| Compound | System | Method | Remark | d33,f along the film normal [pm/V] |
|---|---|---|---|---|
| wurtzite ZnO doped with 8.33% Cd on the cation sites | (0001) film at -2% biaxial strain, one quasi-random Zn44Cd4O48 cell, single domain | GGA-PBEsol | the same calculation in r2SCAN+rVV10 missed its lab check; the gap is narrow, which makes responses unsure | 4.33 |
| nitrogen-doped polar orthorhombic HfO₂ (space group Pca2_1), N on 3.12% of anion sites, compensating V_O on 1.56% of O sites | (001) film at -2% biaxial strain, Hf32O61N2 cell, single domain, axis 1 the long one and 3 along the polarization as counted from fluorite | r²SCAN | not checked against measurements | -0.87 |